## the reaction H2* → 2 H* on Mo(110) precovered with 2.3 (Cp) per nm², 1.75 nm² cell
harmonic transition-state theory on RPBE//rev-vdW-DF2 results
log₁₀(k_−1/s⁻¹), reverse step, per site with θ = 1 for each reacting adsorbate, T = 300 °C: 4.7
log10(reaction probability per collision from the gas) at 300 °C, site blocking by the layer ignored: -1.0

## hydroxylated anatase TiO2(001), with 4.7 terminal OH per nm², S atom (in C2H5S; bonded to C, and to Ti of the surface; accepting an H bond from O) of the adsorbed product of the step OH* + EtSH → SEt* + H2O, coverage 0.78 per nm²
r2SCAN+rVV10 results
remark: the real surface's full reconstruction is left out; the product may have lower forms
S–C bond length: 1.84 Å
bond length between adsorbate S and surface Ti: 2.33 Å
d(H···A) of the H-bond accepted from O: 1.94 Å
Δz above the uppermost heavy atom of the adsorbate-free surface: 0.6 Å

## Ru(0001)-(2×2) with 0.25 ML of O in hcp sites, Hf atom (bonded to 4 O, and to O and Ru of the surface) of intact adsorbed Hf(OMe)4, coverage 0.99 per nm²
r2SCAN+rVV10 results
shortest Hf-O bond distance: 1.91 Å
max. Hf-O bond distance: 2.15 Å
bond length between adsorbate Hf and surface O: 2.20 Å
bond length between adsorbate Hf and surface Ru: 2.79 Å
Δz above the uppermost heavy atom of the adsorbate-free surface: 1.5 Å

## amorphous SiO2 with 4.1 OH per nm², band of the O-H stretch of OH bonded to Si (2 modes per cell) at the reacting site before the step O-H* + SiCl4 → O-SiCl3* + HCl, 1.5 nm² cell
GGA-PBEsol results
remark: not checked against measurements; one small patch, and a learned potential made the glass; rough, from few k-points
in-plane infrared intensity I<sub>x</sub> + I<sub>y</sub> per cell: 160 km/mol

## Si<sub>3</sub>N<sub>4</sub> on polar Al<sub>0.25</sub>Ga<sub>0.75</sub>N surfaces, Si atom (bonded to 3 N at 1.76 to 1.82 Å; 1.6 Å from the defect's centre; 3.8 Å into the amorphous Si3N4 from the interface at the metal face (0001) of Al0.25Ga0.75N) at an N vacancy (charge -1; 3.4 Å into the amorphous Si3N4 from the interface at the metal face (0001) of Al0.25Ga0.75N) in a stack
HSE06 results
remark: one small model of the interface
ground-state IAO charge of Si: 0.77 e

## VSi2 [P6222], Pt on Si's site
r2SCAN + defect scattering theory results
remark: not checked against measurements; only the initial slope, as a whole at.% may add far less
orientationally averaged specific residual resistivity (dilute limit): 69.6 μΩ cm per at.%
Δρ<sub>0</sub>,a/c in the dilute limit: 81.1 μΩ cm per at.%
Δρ<sub>0</sub>,c per at.% in the dilute limit: 46.6 μΩ cm per at.%

## 4H-silicon carbide [P6<sub>3</sub>mc], C self-interstitial (C<sub>i</sub>), 4H polytype, charge +1, spin 1/2, about C1 symmetry, nucleus: Si with 4 C at 1.83 to 1.87 Å, 1.83 Å from the atom with the most spin
PBEsol on HSE06 geometries results
local spin population from Voronoi analysis: 0.022 electrons

## monoclinic hafnium dioxide [P2<sub>1</sub>/c], Cu interstitial (Cu<sub>i</sub>), charge +2, spin 1/2, about Ci symmetry, nucleus: Hf with 7 O at 2.04 to 2.20 Å, 2.96 Å from the atom with the most spin, mean of 2 alike
r2SCAN on HSE06 geometries results
local spin population from Voronoi analysis: -0.003 electrons

## third intermediate in the aqueous cleavage of the Si-O bond of Si(NH2)3-OSiH3 (a cluster model of silicon oxynitride) by HF with H3O⁺, 3 further explicit waters, etchant at 1 mol/L, its parts already together, associative path; at this point: adduct
B3LYP-D4/C-PCM results
Si–O distance to the leaving group: 1.712 Å
silicon–fluorine distance in the new bond: 1.712 Å
angle θ between the newly formed bond and the bond to the leaving group (LG): 93 °

## amorphous In-Zn-O with In:Zn = 2:1, In atom (bonded to 6 O at 2.16 to 2.37 Å), defect-free, quenched sample 1
LAK on r2SCAN geometries results
remark: such values missed their lab check, which had only other elements; a learned potential made the glass
nuclear quadrupole interaction constant C_Q(¹¹⁵In): 192 MHz

## Al/Rh-terminated RhAl(110) with one outermost Al atom replaced by Ge
rev-vdW-DF2 results
Ge height above the topmost atoms of the clean surface: 0.20 Å
off-centre displacement of the germanium atom: 0.20 Å
shortest d(Ge–Rh): 2.58 Å
shortest d(Ge–Al): 3.00 Å
Ge Bader charge: 0.21 e
maximum displacement of the host atoms: 0.04 Å

## low-density amorphous InGaZnO<sub>4</sub> (5.53 g/cm³), Zn atom (with a share of the trapped electrons; neighbours O at 1.94, 2.11 and 2.11 Å; nearest metal In at 2.57 Å; 3.01 Å from the defect) at interstitial H (charge -1; as a hydroxyl; nearest metals Ga at 2.4 Å, Zn at 2.5 Å, Ga at 2.7 Å, In at 2.9 Å and Zn at 3.0 Å)
r²SCAN results
remark: a learned potential made the glass; metals trap two of the electrons, and in HSE06 such forms are almost never as stable as charge +1; includes a lasting rearrangement of the glass
change in s-orbital occupation in the atomic sphere relative to the same atom in the defect-free structure: 0.09